Simulation summary

[rev-vdW-DF2 on r2SCAN+rVV10 geometries] amorphous phase of TiSi2O6, one NO molecule, at one cell's bottleneck, in a ring of 3 Ti, 3 Si and 6 O atoms, centred 2.16 Å from the nearest atom of the undisturbed glass, closest contact N to O 2.32 Å (remark: not checked against measurements; a learned potential made the glass; the search can miss sites where the gas takes an electron or reacts): gas permeation barrier, taken as the maximum insertion energy along the easiest path through the glass with respect to the free gas = 0.82 eV, bottleneck energy of the easiest diffusion path through the glass, relative to the most stable site = 1.17 eV